{"compound": "aluminum–mercury neutral-atom pair in isolation", "system": "head-on approach along the lowest potential curve found, at the stated c.m. energy", "method": "scalar-relativistic CCSD(T)", "remark": "not checked against measurements", "distance of closest approach at 1 eV [Å]": 2.133, "distance of closest approach at 3 eV [Å]": 1.912, "distance of closest approach at 10 eV [Å]": 1.625, "distance of closest approach at 30 eV [Å]": 1.349, "distance of closest approach at 100 eV [Å]": 1.062, "distance of closest approach at 300 eV [Å]": 0.816}
{"compound": "aluminum–selenium neutral-atom pair in isolation", "system": "head-on approach along the lowest potential curve found, at the stated c.m. energy", "method": "scalar-relativistic Hartree-Fock", "remark": "not checked against measurements", "distance of closest approach at 1 eV [Å]": 1.723, "distance of closest approach at 3 eV [Å]": 1.643, "distance of closest approach at 10 eV [Å]": 1.475, "distance of closest approach at 30 eV [Å]": 1.242, "distance of closest approach at 100 eV [Å]": 0.936, "distance of closest approach at 300 eV [Å]": 0.702}
{"compound": "selenium–zirconium neutral-atom pair in isolation", "system": "head-on approach along the lowest potential curve found, at the stated c.m. energy", "method": "scalar-relativistic Hartree-Fock", "remark": "not checked against measurements", "distance of closest approach at 1 eV [Å]": 1.901, "distance of closest approach at 3 eV [Å]": 1.827, "distance of closest approach at 10 eV [Å]": 1.662, "distance of closest approach at 30 eV [Å]": 1.434, "distance of closest approach at 100 eV [Å]": 1.138, "distance of closest approach at 300 eV [Å]": 0.869}
{"compound": "bromine–rhenium neutral-atom pair in isolation", "system": "head-on approach along the lowest potential curve found, at the stated c.m. energy", "method": "scalar-relativistic CCSD(T)", "remark": "not checked against measurements; lacks spin-orbit coupling, which matters here", "distance of closest approach at 1 eV [Å]": 1.893, "distance of closest approach at 3 eV [Å]": 1.815, "distance of closest approach at 10 eV [Å]": 1.652, "distance of closest approach at 30 eV [Å]": 1.437, "distance of closest approach at 100 eV [Å]": 1.168}
{"compound": "carbon–tellurium neutral-atom pair in isolation", "system": "head-on approach along the lowest potential curve found, at the stated c.m. energy", "method": "scalar-relativistic LDA", "remark": "not checked against measurements", "distance of closest approach at 1 eV [Å]": 1.426, "distance of closest approach at 3 eV [Å]": 1.386, "distance of closest approach at 10 eV [Å]": 1.286, "distance of closest approach at 30 eV [Å]": 1.125, "distance of closest approach at 100 eV [Å]": 0.877, "distance of closest approach at 300 eV [Å]": 0.646}
{"compound": "boron–barium neutral-atom pair in isolation", "system": "head-on approach along the lowest potential curve found, at the stated c.m. energy", "method": "scalar-relativistic CCSD(T)", "remark": "not checked against measurements", "distance of closest approach at 1 eV [Å]": 1.924, "distance of closest approach at 3 eV [Å]": 1.729, "distance of closest approach at 10 eV [Å]": 1.451, "distance of closest approach at 30 eV [Å]": 1.186, "distance of closest approach at 100 eV [Å]": 0.891, "distance of closest approach at 300 eV [Å]": 0.637}
{"compound": "neon–selenium neutral-atom pair in isolation", "system": "head-on approach along the lowest potential curve found, at the stated c.m. energy", "method": "scalar-relativistic Hartree-Fock", "remark": "not checked against measurements", "distance of closest approach at 1 eV [Å]": 2.212, "distance of closest approach at 3 eV [Å]": 1.859, "distance of closest approach at 10 eV [Å]": 1.395, "distance of closest approach at 30 eV [Å]": 1.121, "distance of closest approach at 100 eV [Å]": 0.872, "distance of closest approach at 300 eV [Å]": 0.662}
{"compound": "boron–titanium neutral-atom pair in isolation", "system": "head-on approach along the lowest potential curve found, at the stated c.m. energy", "method": "scalar-relativistic LDA", "remark": "not checked against measurements", "distance of closest approach at 1 eV [Å]": 1.282, "distance of closest approach at 3 eV [Å]": 1.212, "distance of closest approach at 10 eV [Å]": 1.069, "distance of closest approach at 30 eV [Å]": 0.897, "distance of closest approach at 100 eV [Å]": 0.693, "distance of closest approach at 300 eV [Å]": 0.4929}